We ran HSE06+D3(BJ) on the magnesium bromide MgBr2 (space group R-3m) (in the MgCl2 lattice) and found that its calculated band gap E_g is 5.95 eV. In the lab, unstrained MgBr2 (P-3m1) shows a band gap of 8.2 eV.
We ran DFT (PBEsol) on 15R-SiC (space group R3m) (+1.6% biaxial strain in the (11-20) plane, other dimensions held) and found that its calculated band gap E_g is 1.72 eV. Experiment gives unstrained SiC (15R, R3m) a band gap of 2.99 eV (indirect).
We ran hybrid DFT (HSE06) on the beryllium mercury zinc telluride BeHg2Zn2Te5 (space group R3m) and found that its calculated band gap E_g is 1.13 eV.
We ran HSEsol+SOC on the platinum silicide PtSi (space group P4/nmm) and found that its calculated band gap E_g is 0.00 eV. Experimentally, PtSi (phase not stated) has a band gap of 0 eV (metallic, no gap).